Calculations on C15 Co2Zr with DFT-HSE06 (remark: without LO-TO splitting) yield an ω_max(Γ) of 315 cm⁻¹.
With DFT-r2SCAN, we obtain for tetragonal intermetallic Ta3NbRu4 (space group I4/mmm) (+1.6% uniaxial strain along [110]) a mean strain normal to the load axis of -0.449 %.
With TASK, we obtain for SiCl4 (space group I-43m) an absorption edge at α = 10 μm⁻¹ of 8.839 eV, a R at 589 nm of 3.630 %, a RI at 589 nm of 1.471, an absorption index k at 589 nm of 0.000, a RI at 193 nm of 1.608 and an absorption index k at 193 nm of 0.000.
Calculations on monoclinic Ca2Se4Si (space group P2_1/m) (on the lattice of Ca2SiS4) with DFT-PBEsol yield an effective mass of electrons of 0.39 m_e.